According to r2SCAN+rVV10, single Ca atom on suspended single-layer 1T-HfSe$_{2}$ with one V_Se in the top face (transition-state structure for through-plane migration across the sheet) (remark: the spin state depends on the k-mesh) has a Hirshfeld magnetic moment of Ca of 0.05 μ_B and a total magnetic moment of 2 μ_B.